First-principles data

Calculations on As1 O4 Ta1 in Pnna with HSE06@PBE yield a calculated electronic band gap of 4.39 eV.